With r²SCAN, we obtain for M'-TmTaO4 an electron mass 35° off the c-axis of 1.4 m_0, a m_n* at 35° to the bc-plane normal of 2.7 m_0 and a conduction-band effective mass along b of 3.1 m_0.

With r2SCAN+rVV10 shifted to the HSE06 gap, we obtain for Cu2TcCl6 (space group R-3) a n_o(589 nm) of 4.42 and a refractive index along the c axis at 589 nm of 3.00.